Simulation summary

r²SCAN run on Sc₂RbCsO₄ [P-6m2, No. 187] finished: harmonic mean of the directional hole effective masses = 1.462 mₑ
PBEsol run on BTaO₄ [F-43m, No. 216] (remark: doubtful) finished: harmonic mean of the directional hole effective masses = 1.879 mₑ
rev-vdW-DF2 run on MoLuN₃ [Ama2, No. 40] finished: harmonic mean of the directional hole effective masses = 0.752 mₑ
PBEsol run on Ag₂RbCs₃P₂ [Pm, No. 6] finished: harmonic mean of the directional hole effective masses = 1.151 mₑ, Voigt–Reuss–Hill shear modulus = 8.02 GPa, polycrystalline Young's modulus (Hill) = 21.28 GPa, ν_VRH = 0.327, longitudinal wave velocity of the polycrystalline aggregate = 2.530 km/s
r2SCAN+D3(BJ) run on Zr₂HfS₅Se [P3m1, No. 156] finished: harmonic mean of the directional hole effective masses = 0.339 mₑ
PBEsol+D3(BJ) run on CdAsO₂Cl [P2₁/m, No. 11] finished: harmonic mean of the directional hole effective masses = 1.445 mₑ
r²SCAN run on Sr₂GeN₂F₂ [P-3m1, No. 164] (remark: doubtful) finished: harmonic mean of the directional hole effective masses = 3.930 mₑ
LDA run on TiSi₃C₄ [R3m, No. 160] finished: harmonic mean of the directional hole effective masses = 0.748 mₑ
rVV10 run on WAgCuS₄ [I222, No. 23] finished: harmonic mean of the directional hole effective masses = 1.011 mₑ, Voigt–Reuss–Hill shear modulus = 16.77 GPa, polycrystalline Young's modulus (Hill) = 42.07 GPa, largest normal-mode wavenumber at the simulation cell's Brillouin-zone center = 431.7 1/cm, energy of mixing ΔE_mix (reference states: Cu₂WS₄ and Ag₂WS₄, both in space group I-42m) = -5.560 meV per atom, ν_VRH = 0.254
TM run on Hg₂Cd₂S₃Te [Pc, No. 7] finished: harmonic mean of the directional hole effective masses = 0.165 mₑ
mBJ run on HfGe₄SiN₈ [R3m, No. 160] finished: harmonic mean of the directional hole effective masses = 0.735 mₑ
PBEsol run on MgGa2Te3Se [P1] finished: harmonic mean of the directional hole effective masses = 0.314 mₑ, Voigt–Reuss–Hill shear modulus = 16.10 GPa, polycrystalline Young's modulus (Hill) = 40.98 GPa, ν_VRH = 0.273, longitudinal wave velocity of the polycrystalline aggregate = 3.218 km/s